DFT results

The reaction Zr(NMe2)4 → Zr(NMe2)3* + NMe2* (Zr(NMe2)4 = tetrakis(dimethylamido)zirconium) on bare (110) face of tungsten (1.13 nm² periodic slab, gas held at 10 Pa) was studied in transition-state theory on r2SCAN+rVV10 (remark: this method missed its lab check on sticking probabilities; a higher saddle may lie on the way; crowded by its periodic images; the product can fall back, so it assumes a further step that takes 1 s; with estimated vibrations), where its log10 of the net rate per site in s⁻¹ at 150 °C, ignoring competing reactions equals 3.8, its log10 of the net rate per site in s⁻¹ at 250 °C, ignoring competing reactions equals 3.2, its log10 of the net rate per site in s⁻¹ at 350 °C, ignoring competing reactions equals 2.6 and its log10 of the net rate per site in s⁻¹ at 450 °C, ignoring competing reactions equals 2.3.

Within PBE0-D3(BJ)//ωB97X-D3(BJ), the gas-phase dissociative ionization e⁻ + AsF2 → AsF⁺ + F + 2 e⁻ (remark: not checked against measurements) is found to have a thermochemical reaction threshold ΔE(0 K) of 13.88 eV.